DFT results

1. Ru(0001), with a full layer of H in fcc hollows, Cl atom (bonded to Ga; one of 3 alike) of intact adsorbed GaCl3, coverage 0.99 per nm²: r²SCAN+rVV10 length of the Cl–Ga bond 2.17 angstrom, z coordinate relative to the highest non-hydrogen atom of the slab without adsorbate 3.5 angstrom